Simulation summary

initially bare TiN(111), ending in Ti, then modified (N replaced by 3 Cl: 3.2 per nm²), recoil ejection of Cl from the surface, single recoil event of 5.047 eV, outermost Cl knocked outward at 0° to the surface normal, 3 Cl-Ti bonds to the substrate, 0.93 nm² supercell at 0 K
functional: r2SCAN molecular dynamics
E_kin,⊥ of the Cl atom at 10.07 fs: 4.35 eV
E_kin,⊥ of the Cl atom at 21.82 fs: 3.28 eV
E_kin,⊥ of the Cl atom at 35.43 fs: 2.42 eV
E_kin,⊥ of the Cl atom at 48.54 fs: 1.84 eV
E_kin,⊥ of the Cl atom at 65.38 fs: 1.35 eV
E_kin,⊥ of the Cl atom at 85.03 fs: 1.06 eV